{"compound": "Pd₃Co₃Si₂Ge", "space_group": "Pm, monoclinic", "method": "optB88-vdW", "magnetic moment [μ_B/atom]": 0.19}
{"compound": "NaAgSe", "space_group": "I4/mmm, tetragonal", "method": "r²SCAN", "volume [A^3/atom]": 31.3}
{"compound": "HfPtSe₂Te₂", "system": "sheet", "method": "GGA-PBEsol", "remark": "doubtful", "IP [eV]": 4.64}
{"compound": "PbSe", "system": "sheet", "method": "LAK", "IP [eV]": 4.50}